Calculated properties

When the gas-phase dissociative ionization e⁻ + BCpMe2 → BCpMe + CH3⁺ + 2 e⁻ is calculated with r2SCAN-D4//ωB97X-D3(BJ) (remark: not checked against measurements), the thermochemical threshold E<sub>th</sub>(0 K) is 13.86 eV.

We ran r2SCAN+rVV10 on a Si atom (in C4H13N2Si; bonded to H and 2 N, and to N of the surface) of the adsorbed product of the step N-SiH2(NHtBu)* + NH2 → N-SiH(NH2)(NHtBu)* + H (earlier: SiH2(NHtBu)2 binds at N-H and loses NHtBu as tBuNH2) on NH<sub>2</sub>/NH-terminated β-Si<sub>3</sub>N<sub>4</sub>(0001) with 6.0 NH<sub>2</sub> nm⁻² and 6.0 NH nm⁻² (surface coverage 0.67 nm⁻²) (remark: the product may have lower forms) and found that its Si-H bond distance is 1.49 Å, its min. Si-N bond distance is 1.72 Å, its longest Si–N bond length is 1.74 Å, its interatomic distance of the Si-N bond (adsorbate to substrate) is 1.71 Å and its height h above the top non-H atom of the adsorbate-free slab is 1.6 Å.

We ran r2SCAN on a Zn atom (bonded to 4 O; 3.96 Å from the defect) at interstitial H (charge +1; as a hydroxyl; nearest metals Zn at 2.2 Å, Ga at 2.5 Å, Zn at 2.5 Å, Zn at 2.9 Å and Ga at 3.0 Å) in amorphous Ga-Zn-O with Ga:Zn = 1:2 (remark: such values missed their lab check; a learned potential made the glass; the sign means little, as η is near 1) and found that its ⁶⁷Zn NMR quadrupolar coupling parameter C_Q is -11.2 MHz and its quadrupolar asymmetry is 0.97.

We ran RPBE//r2SCAN+rVV10 on the removal of one surface atom as CoO(g) on O/CoSi<sub>2</sub>(111) (Si-Co-Si trilayer termination) at 0.9 O nm⁻², from the clean surface (A = 1.10 nm² per surface cell) (remark: not checked against measurements; an upper bound) and found that its minimum removal energy over the sites sampled, any ligands coming from the surface is 6.14 eV.